DFT results

* (11-20)-oriented Co3Ni2Ag surface (No. 187), slab thickness = 5.1 Å: PBEsol γ_surf 2.20 J m-2
* BeZn4Se3Te2 (Imm2), (100) surface, 4.0 Å film: PBEsol γ_surf 0.31 J m-2
* Ti3Nb (Amm2), (010) surface, 4.7 Å film: r²SCAN γ_surf 1.93 J m-2
* (11-20)-oriented RbCrSe2 surface (No. 160), slab thickness = 7.6 Å: SCAN+rVV10 (remark: doubtful: it includes the strain energy of another functional's geometry) γ_surf 0.57 J m-2